Computed values

According to DFT (PBEsol), tetragonal SnSi2 (tin silicide) in I4/mmm has a density ρ of 5.132 g/cc, an average nearest-neighbour interatomic distance of 2.666 Å, a unit-cell edge length a of 3.334 Å, a c-axis lattice parameter of 10.18 Å and a shortest Sn nearest-neighbor distance of 2.977 Å.
At the DFT (PBEsol) level, Cu2MnSnTe4 in I-42m shows an atomic volume of 28.2 Å^3/atom.
At the RPBE level, orthorhombic CdZnO2 (cadmium zinc oxide) in Pmc21 shows an atomic volume of 14.9 Å^3/atom.
According to TPSS, orthorhombic intermetallic PdAgSn8 in C222 (remark: doubtful: it includes the strain energy of another functional's geometry) has an E_form of -0.16 eV atom⁻¹.
According to PBE+D3(BJ), hexagonal WMoSe2Te2 in P-6m2 ((0001) biaxial strain, ε = -1.5%) (remark: doubtful) has a static dielectric constant κ of 17.8.
At the PET-OMat-S (machine-learned potential) level, trigonal Cd3S2Se in P3m1 shows an atomic volume of 27.4 Å^3/atom.
At the optB88-vdW level, L12 MnPt3 (in the ferromagnetic phase) shows an E_form of -0.33 eV atom⁻¹.
According to HSE06@PBE, rhombohedral Li2TaNbO6 (lithium tantalum niobium oxide) in R3 (at 10 GPa) has a calculated Eg (direct) of 5.965 eV.
At the DFT (PBEsol) level, a two-dimensional structure of BaSnO2 (barium tin oxide) shows an average in-plane Young's modulus of the sheet of 31.35 N/m.
According to DFT (PBEsol), cubic intermetallic Mo6CuPt in Pm-3 has an E_form of 0.00 eV atom⁻¹.
At the DFT-LDA level, γ-CuCl shows a bulk modulus of 75 GPa. As measured, it has a bulk modulus of 39.3 GPa (sphalerite).
According to DFT (r2SCAN), Bi3VTaO9 in P21 has a magnetic moment per atom of 0.07 μB/atom.
At the HSE06@PBE level, monoclinic In3Ga2Al3N8 (indium gallium aluminum nitride) in Pm shows a calculated bandgap of 2.27 eV.
According to DFT (PBEsol), orthorhombic VMoSi4 (vanadium molybdenum silicide) in Cmmm has an atomic volume of 12.9 Å^3/atom.
At the hybrid DFT (HSE06) level, Na12Au2CuAgO8 in Amm2 shows a calculated Eg (direct) of 2.951 eV.
At the DFT (r2SCAN) level, fcc Al shows a bulk modulus of 93 GPa. As measured, Al (Fm-3m) has a bulk modulus of 76 GPa (fcc).
At the DFT (PBE) level, cubic BaSrZr2O6 (barium strontium zirconium oxide) in Fm-3m (at 4 GPa) shows an atomic volume of 14.5 Å^3/atom.
According to DFT (PBE), monoclinic Ge3Si13 in Cm (-2% [100] uniaxial strain) has an atomic volume of 20.8 Å^3/atom.
According to DFT (PBE), Si5C3 in P-43m has a calculated bandgap of 0.00 eV.
At the DFT (PBE) level, cubic Hf3InN4 (hafnium indium nitride) in Pm-3m shows a VRH Poisson's ratio of 0.290, an isotropic aggregate VP of 5.532 km s⁻¹, a speed of sound (shear waves, polycrystal) of 3.010 km s⁻¹ and a Debye characteristic temperature from elastic data of 433.8 K.
According to PET-MAD-S 1.6 (machine-learned potential), tetragonal GaInB2N4 in P4/mmm has a wavenumber of the lowest-lying optical phonon at the Brillouin zone centre (negative if imaginary) of -705.1 cm^-1.
According to DFT (PBEsol), rhombohedral GaAlAsSb in R3m ([0001], [1-100] shear strain component = +2.25%) has an energy relative to the unstrained structure of 1.170 meV per atom and a shear stress σs of 0.640 GPa.
According to PET-MAD-S 1.6 (machine-learned potential), trigonal InGaAlP3 (indium gallium aluminum phosphide) in P3m1 has an E_form of -0.51 eV atom⁻¹.
According to SevenNet-0 (machine-learned potential), monoclinic ZrGe3O8 in Pm has an atomic volume of 15.2 Å^3/atom.
According to DFT (PBE), monoclinic ScTaPb2Ge2 (scandium tantalum lead germanide) in C2 ((100) biaxial strain, ε = +4.5%) has a calculated bandgap of 0.00 eV.
According to DFT (PBE), PtAgCu3 in R3m (+2.4% biaxial strain in the (11-20) plane) has an atomic volume of 14.5 Å^3/atom.
According to PET-MAD-S 1.6 (machine-learned potential), tetragonal La3Ti2AlO9 (lanthanum titanium aluminum oxide) in P4/mmm ((100) biaxial strain, ε = +2%) has an atomic volume of 12.0 Å^3/atom.
At the DFT-LDA level, trigonal Tl4Ga4SSe7 in P3m1 (remark: doubtful: it includes the strain energy of another functional's geometry) shows an E_form of -0.33 eV atom⁻¹.
At the DFT (PBE) level, LiZnC12 in P6/mmm (remark: doubtful) shows a c-axis lattice parameter of 11.79 Å and an average Zn-site bond length (12 nearest neighbors) of 4.238 Å.
According to PBE+D3(BJ), trigonal In4Te2SeS in P3m1 (remark: doubtful: the gap is so narrow that the bands may be crossed or inverted) has a calculated bandgap of 0.14 eV.
At the DFT (PBEsol) level, cubic intermetallic CsK in Pm-3m ((001) biaxial strain, ε = -3%) (remark: doubtful: the differences between the cells may be largely numerical noise or rounding; without LO-TO splitting) shows a maximum zone-center phonon frequency (no LO-TO splitting) of 59 cm^-1.
At the PET-OMAD-S (machine-learned potential) level, trigonal Cu2ZrSb2 (copper zirconium antimonide) in P-3m1 shows an E_form of -0.24 eV atom⁻¹.